DFT results

At the scalar-relativistic r²SCAN level, an isolated neutral F–Au atom pair (lowest state identified, spin-unrestricted SCF) shows an expectation value of S² at a separation of 0.25 Å of 0.00, an expectation value of S² at a separation of 0.3 Å of 0.00, an expectation value of S² at a separation of 0.35 Å of 0.00, an expectation value of S² at a separation of 0.4 Å of 0.00, an expectation value of S² at a separation of 0.45 Å of 0.00 and an expectation value of S² at a separation of 0.5 Å of 0.00.

According to scalar-relativistic r²SCAN, an isolated neutral Ni–Os atom pair (lowest state identified, spin-unrestricted SCF) has an expectation value of S² at a separation of 0.8 Å of 2.10, an expectation value of S² at a separation of 0.9 Å of 2.16, an expectation value of S² at a separation of 1 Å of 2.20, an expectation value of S² at a separation of 1.1 Å of 2.20, an expectation value of S² at a separation of 1.2 Å of 2.17 and an expectation value of S² at a separation of 1.3 Å of 2.11.

According to scalar-relativistic r²SCAN, an isolated pair of neutral Ag and Ta atoms (lowest electronic state found, spin-unrestricted) has an expectation value of S² at a separation of 0.9 Å of 6.04, an expectation value of S² at a separation of 1 Å of 6.05, an expectation value of S² at a separation of 1.1 Å of 6.05, an expectation value of S² at a separation of 1.2 Å of 6.01, an expectation value of S² at a separation of 1.3 Å of 6.01 and an expectation value of S² at a separation of 1.4 Å of 6.01.

At the scalar-relativistic r²SCAN level, an isolated neutral H–Se atom pair (lowest state identified, spin-unrestricted SCF) shows an expectation value of S² at a separation of 1.2 Å of 0.75.

According to scalar-relativistic r²SCAN, an isolated pair of neutral Be and Hg atoms (lowest electronic state found, spin-unrestricted) has an expectation value of S² at a separation of 1.6 Å of 0.00, an expectation value of S² at a separation of 1.8 Å of 0.00, an expectation value of S² at a separation of 2 Å of 0.00, an expectation value of S² at a separation of 2.2 Å of 0.00, an expectation value of S² at a separation of 2.4 Å of 0.00 and an expectation value of S² at a separation of 2.6 Å of 0.00.

According to scalar-relativistic r²SCAN, an isolated neutral Ge–Os atom pair (lowest state identified, spin-unrestricted SCF) has an expectation value of S² at a separation of 1.4 Å of 2.02, an expectation value of S² at a separation of 1.5 Å of 2.02, an expectation value of S² at a separation of 1.6 Å of 2.02, an expectation value of S² at a separation of 1.8 Å of 2.03 and an expectation value of S² at a separation of 2 Å of 2.08.

At the scalar-relativistic r²SCAN level, an isolated pair of neutral Cr and Se atoms (lowest electronic state found, spin-unrestricted) shows an expectation value of S² at a separation of 1.2 Å of 12.01, an expectation value of S² at a separation of 1.3 Å of 2.03, an expectation value of S² at a separation of 1.4 Å of 2.04, an expectation value of S² at a separation of 1.5 Å of 6.05, an expectation value of S² at a separation of 1.6 Å of 6.07 and an expectation value of S² at a separation of 1.8 Å of 6.14.

At the scalar-relativistic r²SCAN level, an isolated pair of neutral Be and Se atoms (lowest electronic state found, spin-unrestricted) shows an expectation value of S² at a separation of 1.4 Å of 0.00, an expectation value of S² at a separation of 1.5 Å of 0.00 and an expectation value of S² at a separation of 1.6 Å of 0.00.

According to scalar-relativistic r²SCAN, an isolated neutral V–Bi atom pair (lowest state identified, spin-unrestricted SCF) has an expectation value of S² at a separation of 2.2 Å of 2.87 and an expectation value of S² at a separation of 2.4 Å of 3.27.

According to scalar-relativistic r²SCAN, an isolated neutral H–He atom pair (lowest state identified, spin-unrestricted SCF) has an expectation value of S² at a separation of 2 Å of 0.75 and an expectation value of S² at a separation of 2.2 Å of 0.75.

According to scalar-relativistic r²SCAN, an isolated pair of neutral Nb and Pd atoms (lowest electronic state found, spin-unrestricted) has an expectation value of S² at a separation of 1.3 Å of 3.76, an expectation value of S² at a separation of 1.4 Å of 3.76, an expectation value of S² at a separation of 1.5 Å of 3.76, an expectation value of S² at a separation of 1.6 Å of 3.76, an expectation value of S² at a separation of 1.8 Å of 3.77 and an expectation value of S² at a separation of 2 Å of 3.78.

According to scalar-relativistic r²SCAN, an isolated neutral Tc–Hg atom pair (lowest state identified, spin-unrestricted SCF) has an expectation value of S² at a separation of 1.5 Å of 3.76, an expectation value of S² at a separation of 1.6 Å of 3.87, an expectation value of S² at a separation of 1.8 Å of 3.90, an expectation value of S² at a separation of 2 Å of 8.82, an expectation value of S² at a separation of 2.2 Å of 8.81 and an expectation value of S² at a separation of 2.4 Å of 8.81.